DFT results

In<sub>2</sub>HfS<sub>3</sub> in P2<sub>1</sub>/m
functional: r2SCAN+rVV10
formation energy: -1.11 eV per atom

Sc<sub>2</sub>NbN<sub>3</sub> in Pnma
functional: DFT-r2SCAN
formation energy: -1.89 eV per atom

C<sub>6</sub>H<sub>4</sub>Br<sub>2</sub>O in P2<sub>1</sub>/c
functional: r2SCAN+rVV10
formation energy: -0.12 eV per atom

Ru<sub>2</sub>InSn in Fm-3m
functional: DFT-r2SCAN
formation energy: -0.08 eV per atom

TiTa<sub>2</sub>AlC<sub>2</sub> in P6<sub>3</sub>/mmc
functional: DFT-r2SCAN
formation energy: -0.77 eV per atom

C<sub>4</sub>H<sub>4</sub>N<sub>8</sub>O<sub>2</sub> in P2<sub>1</sub>/c
functional: r2SCAN+rVV10
formation energy: -0.05 eV per atom

La<sub>2</sub>YBi<sub>3</sub> in I4/mmm
functional: r2SCAN+rVV10
formation energy: -1.23 eV per atom

Ba<sub>2</sub>GaNpO<sub>6</sub> in Fm-3m
functional: DFT-r2SCAN
formation energy: -3.01 eV per atom